DFT (PBEsol) predicts that 2H-carborundum in P6$_{3}$mc (uniaxially strained by -3% along [0001]) has a strain-induced change in total energy of 16.23 meV per atom and a σ$_{uniaxial}$ (tensile > 0) of -16.61 GPa.
MS2 predicts that RbScTe2 in P63/mmc (-0.8% biaxial strain in the (0001) plane) has a strain-induced change in total energy of 1.040 meV per atom and an avg. in-plane stress (+ = tension) of -0.512 GPa.
DFT (PBEsol) gives SnGe12Si3 in P3m1 (-1.5% biaxial strain in the (0001) plane) a strain-induced change in total energy of 5.152 meV per atom and an avg. in-plane stress (+ = tension) of -2.394 GPa.
r2SCAN meta-GGA predicts that moganite (silicon(IV) oxide) in C2/c (under biaxial strain of +1.5% in the (100) plane) has a strain-induced change in total energy of 1.009 meV per atom and an avg. in-plane stress (+ = tension) of 0.829 GPa.
DFT-LDA gives Ga$_{3}$InAs$_{4}$ in Pmm2 (under biaxial strain of -0.5% in the (010) plane) a strain-induced change in total energy of 0.522 meV per atom and an avg. in-plane stress (+ = tension) of -0.724 GPa.
rVV10 gives Te$_{4}$As$_{3}$PI$_{4}$ in P3m1 (uniaxially strained by +0.8% along [1-100]) a strain-induced change in total energy of 0.309 meV per atom and a σ$_{uniaxial}$ (tensile > 0) of 0.392 GPa.
r²SCAN+SOC predicts that In$_2$GaAlAs$_3$P in No. 8 (-2% biaxial strain in the (001) plane) has a strain-induced change in total energy of 7.749 meV per atom and an avg. in-plane stress (+ = tension) of -2.548 GPa.
MACE-MPA-0 (machine-learned potential) predicts that PdNiRh$_{4}$La$_{2}$B$_{2}$ in I4/mmm (+3% [001] uniaxial strain, lateral dimensions fixed) has a strain-induced change in total energy of 8.918 meV per atom and a σ$_{uniaxial}$ (tensile > 0) of 5.878 GPa.
DFT (PBEsol) gives rock-salt cadmium(II) sulfide (biaxially strained by +2% in the (001) plane, cell otherwise fixed) a strain-induced change in total energy of 8.483 meV per atom and an avg. in-plane stress (+ = tension) of 3.460 GPa.
r²SCAN+D3(BJ) gives cinnabar-type mercury oxide (under biaxial strain of +1.5% in the (11-20) plane) a strain-induced change in total energy of 1.563 meV per atom and an avg. in-plane stress (+ = tension) of 1.020 GPa.
SevenNet-l3i5+D3(BJ) (machine-learned potential) predicts that TiHgCu$_{2}$SSe$_{3}$ in Cm ([001], [010] shear strain component = +1.5%) has a strain-induced change in total energy of 0.186 meV per atom and a shear stress of 0.176 GPa.
DFT (PBEsol) predicts that GeSi7 in P-43m (+2.4% uniaxial strain along [111]) has a strain-induced change in total energy of 6.151 meV per atom and a σ$_{uniaxial}$ (tensile > 0) of 4.038 GPa.
r²SCAN+D3(BJ) gives zirconium(IV) silicate in I4$_{1}$/amd (biaxially strained by +4.5% in the (110) plane, cell otherwise fixed) a strain-induced change in total energy of 68.22 meV per atom and an avg. in-plane stress (+ = tension) of 20.34 GPa.
DFT-LDA gives TeS2 in R-3m (-3% biaxial strain in the (0001) plane, other dimensions held) a strain-induced change in total energy of 18.54 meV per atom and an avg. in-plane stress (+ = tension) of -4.487 GPa.
BEEF-vdW predicts that β-strontium carbodiimide ([11-20], [0001] shear strain component = +1.8%) has a strain-induced change in total energy of 0.099 meV per atom and a shear stress of 0.099 GPa.
r2SCAN meta-GGA predicts that BiLi$_{2}$Rb$_{4}$Sb in Amm2 (uniaxially strained by -1.5% along [001]) has a strain-induced change in total energy of 0.479 meV per atom and a σ$_{uniaxial}$ (tensile > 0) of -0.251 GPa.
WC gives magnesium metagermanate ilmenite (-3% [0001] uniaxial strain, lateral dimensions fixed) a strain-induced change in total energy of 7.852 meV per atom and a σ$_{uniaxial}$ (tensile > 0) of -8.532 GPa.
DFT-LDA gives ScSb$_{2}$Se$_{2}$S$_{2}$Br in C2/m (uniaxially strained by +2% along [010]) a strain-induced change in total energy of 2.276 meV per atom and a σ$_{uniaxial}$ (tensile > 0) of 1.572 GPa.
r2SCAN meta-GGA gives SnNiLuLi in F-43m (under biaxial strain of -1% in the (001) plane) a strain-induced change in total energy of 1.945 meV per atom and an avg. in-plane stress (+ = tension) of -1.916 GPa.
HSE06 hybrid DFT predicts that CuAg$_{2}$AsTe$_{4}$ in I-4 (under biaxial strain of +2% in the (110) plane) has a strain-induced change in total energy of 5.261 meV per atom and an avg. in-plane stress (+ = tension) of 1.395 GPa.
BEEF-vdW predicts that InS in R3m (-3.6% biaxial strain in the (0001) plane) has a strain-induced change in total energy of 21.25 meV per atom and an avg. in-plane stress (+ = tension) of -3.385 GPa.
r²SCAN+rVV10 predicts that Ti3Mo2Si2C7 in R3m (-0.75% biaxial strain in the (0001) plane) has a strain-induced change in total energy of 1.478 meV per atom and an avg. in-plane stress (+ = tension) of -2.494 GPa.
PET-OMAD-S (machine-learned potential) gives Al$_{3}$InN$_{2}$As$_{2}$ in P3m1 (under biaxial strain of +1% in the (11-20) plane) a strain-induced change in total energy of 1.459 meV per atom and an avg. in-plane stress (+ = tension) of 1.319 GPa.
r2SCAN meta-GGA gives B$_{5}$N$_{2}$P$_{2}$As in I-4m2 (uniaxially strained by -1% along [001]) a strain-induced change in total energy of 1.303 meV per atom and a σ$_{uniaxial}$ (tensile > 0) of -4.093 GPa.
DFT (PBEsol) gives Ga$_{2}$BAs$_{3}$ in I-4m2 (under biaxial strain of -1.5% in the (001) plane) a strain-induced change in total energy of 4.638 meV per atom and an avg. in-plane stress (+ = tension) of -2.416 GPa.
DFT (PBEsol) predicts that epsilon-bismuth trioxide (under biaxial strain of +3% in the (100) plane) has a strain-induced change in total energy of 8.364 meV per atom and an avg. in-plane stress (+ = tension) of 2.445 GPa.
r2SCAN meta-GGA predicts that InAl2NAs2 in P3m1 (-1.5% biaxial strain in the (0001) plane) has a strain-induced change in total energy of 5.569 meV per atom and an avg. in-plane stress (+ = tension) of -2.951 GPa.
r2SCAN meta-GGA gives chalcopyrite ZnGeAs2 in I-42d (-3% uniaxial strain along [100], other dimensions held) a strain-induced change in total energy of 7.181 meV per atom and a σ$_{uniaxial}$ (tensile > 0) of -3.450 GPa.
DFT (PBEsol) predicts that cubic cadmium(II) selenide in F-43m (biaxially strained by +2% in the (110) plane, cell otherwise fixed) has a strain-induced change in total energy of 7.058 meV per atom and an avg. in-plane stress (+ = tension) of 2.160 GPa.
DFT (PBEsol) predicts that LaSr$_{2}$NaSe$_{4}$ in P2/m (under biaxial strain of -1% in the (001) plane) has a strain-induced change in total energy of 1.346 meV per atom and an avg. in-plane stress (+ = tension) of -0.763 GPa.
PET-OMAD-S (machine-learned potential) gives rhombohedral elemental antimony (under biaxial strain of -1.5% in the (10-10) plane) a strain-induced change in total energy of 2.882 meV per atom and an avg. in-plane stress (+ = tension) of -1.053 GPa.
PET-MAD-S 1.6 (machine-learned potential) predicts that InSc$_{2}$YN$_{4}$ in I4/mmm (uniaxially strained by +1% along [110]) has a strain-induced change in total energy of 1.179 meV per atom and a σ$_{uniaxial}$ (tensile > 0) of 2.950 GPa.